DFT results

When an O atom (bonded to 1 Ga and 3 Zn; to 1 Ga and 2 Zn without the defect; 2.50 Å from the defect) at interstitial H (charge -1; as H on metal; nearest metals In at 1.9 Å, Zn at 2.1 Å, Ga at 2.1 Å, Zn at 2.3 Å and In at 3.1 Å) in amorphous InGaZnO4 is calculated with r2SCAN (remark: not checked against measurements; a learned potential made the glass; usually not the lowest form at this charge; without the cell's charged background, about 0.2 eV higher per unit of positive charge; with the core hole its sign may differ), the initial-state contribution to the O 1s binding energy shift from the average over O atoms in the defect-free film is 0.21 eV and the O 1s binding energy shift in the initial-state approximation, relative to the same atom without the defect is -0.17 eV.